Computed values

Task: estimate the r2SCAN result for KScO2 in R3m.
Answer: formation energy -3.03 eV per atom

Q: What does LDA give for Ca2TlInBr5Cl in P1 (remark: doubtful: it includes the strain energy of another functional's geometry)?
A: The formation energy is -1.76 eV per atom.